DFT results

| Compound | Space group | Theory | ε∞ (isotropic average) | n∞ (orientational average) |
|---|---|---|---|---|
| MgZn₅GeO₈ | Immm, no. 71 | GGA-PBEsol | 4.456 | 2.111 |